HfTiO4 [I-4m2]
functional: MACE-MPA-0 (machine-learned potential)
energy of mixing from TiO2 and HfO2 in the I41/amd structure: 13.64 meV/atom

Ti3HfO8 [C222]
functional: LDA+U
remark: doubtful: it includes the strain energy of another functional's geometry
energy of mixing from TiO2 and HfO2 in the I41/amd structure: 15.75 meV/atom